DFT results

Q: What does HSE06 give for a pair made of Hf-site Si and Hf-site Ta (Si_Hf–Ta_Hf) in polar orthorhombic HfO2 (space group Pca2_1, no. 29) (charge -2, spin 1/2, about C1 symmetry, nucleus: Hf with 7 O at 2.01 to 2.38 Å, 3.36 Å from the atom with the most spin) (remark: hardly checked against measurements for such a metal; the electron may be partly the host's own; the isotropic part lacks core polarization)?
A: The ¹⁷⁷Hf A-tensor eigenvalue of smallest magnitude is 7.09 MHz, the hafnium-177 hyperfine interaction tensor eigenvalue with the middle absolute value is 7.46 MHz and the principal component of A(¹⁷⁷Hf) with the largest absolute value is 7.95 MHz.